Computed values

| formula | symmetry | system | method | calculated band gap [eV] |
|---|---|---|---|---|
| Ge3 P4 | #215 | keeping the Si3P4 lattice | hybrid DFT (HSE06) | 0.46 |